DFT results

With rev-vdW-DF2, we obtain for MoOCl4 adsorbed on the Si-terminated (112) surface of tetragonal MoSi2 precovered with Si at 16.9 nm⁻² (1.24 nm² of surface per periodic cell) (remark: this method missed its lab check on clean surfaces; the surface itself rearranges; the layer rearranges into a lower form than its reference; it may split as it lands; the layer has a lower arrangement that the search missed) a weakening of adsorption relative to the clean surface (positive if weaker) of 0.03 eV. Calculations on Ir(acac)3 on the B-covered Ir(111) surface (B coverage 23.6 nm⁻²) (1.61 nm² cell, acac: acetylacetonate) with optB88-vdW//rev-vdW-DF2 (remark: the same calculation in rev-vdW-DF2 missed its lab check on clean surfaces; the search may have missed a lower arrangement of the layer; the clean surface was searched harder than the layer) yield a weakening of adsorption relative to the clean surface (positive if weaker) of 0.37 eV. Calculations on SiCl4 adsorbed on Ni/Si-terminated NiSi(111) precovered with 1.9 Me-amd per nm² (1.54 nm² cell, Me-amd: N,N'-dimethylacetamidinate) with r2SCAN+rVV10//rev-vdW-DF2 (remark: the same calculation in rev-vdW-DF2 missed its lab check on clean surfaces; the search may have missed a lower arrangement of the layer; the clean surface's cell may differ in width) yield a weakening of adsorption relative to the clean surface (positive if weaker) of -0.13 eV. Calculations on SiHI2 adsorbate on delta-Ni2Si(100) indexed with b < a < c, Ni termination, precovered with PF3 at 2.9 nm⁻² (1.05 nm² of surface per periodic cell) with rev-vdW-DF2 (remark: this method missed its lab check on clean surfaces; the layer rearranges into a higher form than its reference, and a lower one may exist; an adsorbed state may be short-lived) yield a weakening of adsorption relative to the clean surface (positive if weaker) of 0.44 eV. With optB88-vdW//rev-vdW-DF2, we obtain for SiH3N(CH3)2 adsorbed on (112)-oriented, Si-terminated tetragonal WSi2 after prior adsorption of 18.5 W atoms/nm² (1.24 nm² of surface per periodic cell) (remark: the same calculation in rev-vdW-DF2 missed its lab check on clean surfaces; a pose with a barely broken bond is lower; an adsorbed state may be short-lived; it may split as it lands; the layer is metastable; it binds differently on the clean surface) a weakening of adsorption relative to the clean surface (positive if weaker) of -2.45 eV. Calculations on H2 on Rh(111) with 1.9 hfac nm⁻² preadsorbed (1.57 nm² cell, hfac: hexafluoroacetylacetonate) with RPBE//rev-vdW-DF2 (remark: the same calculation in rev-vdW-DF2 missed its lab check on clean surfaces; it may split as it lands; the clean surface's cell may differ in width) yield a weakening of adsorption relative to the clean surface (positive if weaker) of 0.19 eV. With RPBE//rev-vdW-DF2, we obtain for SiH3 adsorbed on Mo(110) precovered with 1.7 acac per nm² (1.75 nm² cell, acac: acetylacetonate) (remark: the same calculation in rev-vdW-DF2 missed its lab check on clean surfaces; an adsorbed state may be short-lived; the search may have missed a lower arrangement of the layer; the clean surface's cell may differ in width) a weakening of adsorption relative to the clean surface (positive if weaker) of 0.08 eV. With optB88-vdW//rev-vdW-DF2, we obtain for HCOO adsorbed on Ru(10-15) precovered with 1.8 acac per nm² (1.69 nm² cell, acac: acetylacetonate) (remark: the same calculation in rev-vdW-DF2 missed its lab check on clean surfaces; the clean surface's cell may differ in width) a weakening of adsorption relative to the clean surface (positive if weaker) of -0.12 eV. With rev-vdW-DF2, we obtain for Ti(N(CH3)2)2Cl2 adsorbed on Si-terminated C54-TiSi2(111) precovered with 8.8 Si per nm² (1.36 nm² of surface per periodic cell) (remark: this method missed its lab check on clean surfaces; it binds differently on the clean surface) a weakening of adsorption relative to the clean surface (positive if weaker) of 0.87 eV. With rev-vdW-DF2, we obtain for the Si2H6 adsorbate on the CoSi(100) slab with mixed Co–Si termination and a pre-existing Cl adlayer of 8.5 atoms/nm² (1.17 nm² of surface per periodic cell) (remark: this method missed its lab check on clean surfaces; the surface itself rearranges; it may split as it lands; an adsorbed state may be short-lived; it binds differently on the clean surface) a weakening of adsorption relative to the clean surface (positive if weaker) of 1.96 eV. With r2SCAN+rVV10//rev-vdW-DF2, we obtain for adsorbed RuCl2(CO)3 on the aluminum-terminated (100) surface of RuAl already bearing 1.9 CH3CH(CH2)CH3 per square nanometer (1.07 nm² of surface per periodic cell) (remark: the same calculation in rev-vdW-DF2 missed its lab check on clean surfaces; it may split as it lands; an adsorbed state may be short-lived) a weakening of adsorption relative to the clean surface (positive if weaker) of 0.02 eV. With RPBE//rev-vdW-DF2, we obtain for adsorbed SiH3SiHSiH3 on the silicon-terminated (10-12) surface of NbSi2 already bearing 7.8 CH3O per square nanometer (1.53 nm² of surface per periodic cell) (remark: the same calculation in rev-vdW-DF2 missed its lab check on clean surfaces; the surface itself rearranges; the layer rearranges into a higher form than its reference, and a lower one may exist; an adsorbed state may be short-lived) a weakening of adsorption relative to the clean surface (positive if weaker) of 3.12 eV.